bare Ru(0001), reaction Hf(MeCp)2Me(OMe) → C14H19HfO* + H* (by C-H scission; Hf(MeCp)2Me(OMe) = methoxo(methyl)bis(methylcyclopentadienyl)hafnium) at a full inhibitor layer of ethanol (bound by EtOH → C2H5O* + ½ H2; 5.7 per nm²), 1.57 nm² cell
functional: r2SCAN+rVV10
remark: an unconfirmed saddle
reacting C···H separation at the transition state: 1.65 Å
reacting H···Ru separation at the transition state: 1.68 Å
reacting C···Ru separation at the transition state: 2.37 Å